[PET-OMAD-S (machine-learned potential)] Al3TiRh4 (P4/mmm, no. 123): lowest ω_opt(Γ) (< 0 if imaginary) = 136.8 1/cm
[optB88-vdW] TaNbRu3 (Cmcm, no. 63): enthalpy of formation = -0.17 eV/atom
[MACE-MPA-0 (machine-learned potential)] Na2HfSO6 (R-3, no. 148): V/N = 10.5 Å^3/atom
[AM05] Sr2Au (Cmce, no. 64), with the lattice vectors of Ba2Au (remark: doubtful: it relaxed to a cell whose proportions differ from the given one's by over 8%): D(E) averaged from about 0.2 eV below to about 0.2 eV above EF = 0.684 states/eV per atom
[DFT (PBEsol)] ScTe (P63/mmc, no. 194), under 4.5 GPa (remark: without LO-TO splitting): highest Γ-point phonon frequency = 257 1/cm
[PET-OMAD-S (machine-learned potential)] CsNaCdSnS4 (I-4, no. 82) (remark: without LO-TO splitting): highest Γ-point phonon frequency = 346 1/cm
[vdW-DF-cx] In4AsPSb2 (Cm, no. 8): enthalpy of formation = -0.10 eV/atom
[HSE06 hybrid DFT] SnSiS2Se2 (C2, no. 5): V/N = 28.0 Å^3/atom
[TASK] ScAlO3 (P21/m): conduction-band effective mass = 3.25 m_e
[DFT (PBEsol)] MgGe3S2Se2 (R-3m, no. 166): hole eff. mass (directional harmonic avg.) = 0.222 m_e, modulus of rigidity (Hill average) = 45.92 GPa, isotropic Young's modulus in the Voigt–Reuss–Hill (VRH) scheme = 113.1 GPa, second-order elastic constant C11 = 128.9 GPa, second-order elastic constant C12 = 36.29 GPa
[HSE06 hybrid DFT] LiHg2BSe4 (I-4, no. 82), -1.5% (001) biaxial strain: lowest ω_opt(Γ) (< 0 if imaginary) = 32.56 1/cm
[HSE06 hybrid DFT] Ba2SbAsO6 (Fm-3m, no. 225) (remark: doubtful: two programs disagree under PBEsol): calculated electronic band gap = 1.40 eV
[GW (G0W0@r²SCAN)] In2AlN3 (P63mc): calculated minimum direct band gap = 1.354 eV
[PET-MAD-S 1.6 (machine-learned potential)] Bi3Sb2Se (P-3m1, no. 164): modulus of rigidity (Hill average) = 25.25 GPa, isotropic Young's modulus in the Voigt–Reuss–Hill (VRH) scheme = 66.44 GPa, second-order elastic constant C11 = 94.18 GPa, second-order elastic constant C12 = 37.25 GPa, second-order elastic constant C13 = 49.90 GPa, second-order elastic constant C33 = 78.18 GPa
[MACE-MPA-0+D3(BJ) (machine-learned potential)] Sr3Bi2Se6 (R-3m, no. 166), -0.5% [1-100] uniaxial strain: E_strained − E_unstrained = 0.127 meV/atom, uniaxial stress (tension positive) = -0.280 GPa
[vdW-DF3-opt2] LaAu2In2 (I4/mmm): D(E) averaged from about 0.2 eV below to about 0.2 eV above EF = 0.529 states/eV per atom
[optB88-vdW] ZrAgAl2 (P4/mmm, no. 123) (remark: without LO-TO splitting): highest Γ-point phonon frequency = 288 1/cm
[HSE06 hybrid DFT] Ti3P4 (Pnma, no. 62): D(E) averaged from about 0.4 eV below to about 0.4 eV above EF = 0.287 states/eV per atom
[HSEsol] InGaSe3 (Cc): ω_max(Γ) of the simulation cell = 286.8 1/cm
[DFT-LDA] ZnTe (P6422, no. 181), -2.4% (11-20) biaxial strain: lowest ω_opt(Γ) (< 0 if imaginary) = 42.33 1/cm
[r2SCAN meta-GGA] CoZn (Pm-3m, no. 221) (remark: without LO-TO splitting): highest Γ-point phonon frequency = 268 1/cm
[DFT (PBEsol)] Cs2S (Fm-3m, no. 225): lowest ω_opt(Γ) (< 0 if imaginary) = 63.68 1/cm, κl,avg (300 K) = 1.504 W/mK, direction-averaged lattice contribution to the thermal conductivity at 300 K with every element isotopically pure = 1.504 W/mK
[SevenNet-l3i5 (machine-learned potential)] Be2CdZn2Se5 (R3m): bulk modulus B = 57 GPa
[MS1] Pb5ZnS5Te (Cm, no. 8) (remark: doubtful: it includes the strain energy of another functional's geometry): enthalpy of formation = -0.45 eV/atom
[r2SCAN meta-GGA] W2MoCr (Fm-3m), on the lattice of V2MoCr: D(E) averaged from about 0.2 eV below to about 0.2 eV above EF = 0.408 states/eV per atom, avg. Fermi velocity vF = 4.308 10⁵ m/s, spin polarization near EF = -5.53 %, maximum spin magnetic moment on a single atom = 0.197 μ_B
[DFT (PBEsol)] Y6Al2O (Fm-3m, no. 225): bulk modulus B = 68 GPa
[rVV10] TiSn3S8 (P2/m): a-axis lattice constant = 5.790 Å, unit-cell parameter b = 3.666 Å, unit-cell parameter c = 12.85 Å, mass density = 4.022 g/cm³, avg. NN distance rNN = 2.555 Å, lattice angle β of the conventional cell = 90.88 °
[optB88-vdW] Hf2ZrTe5Se (Cm, no. 8): D(E) averaged from about 0.4 eV below to about 0.4 eV above EF = 0.251 states/eV per atom
[r²SCAN+D3(BJ)] PtH2Br2 (Cmmm): lowest ω_opt(Γ) (< 0 if imaginary) = 97.71 1/cm
[TM] In3P2As (Imm2) (remark: doubtful: it includes the strain energy of another functional's geometry): enthalpy of formation = -0.16 eV/atom
[HISS+SOC] Ba2AlIn3O8 (P3, no. 143): calculated electronic band gap = 3.93 eV
[OFR2] Hg2PbGeP4 (I-4, no. 82): V/N = 24.4 Å^3/atom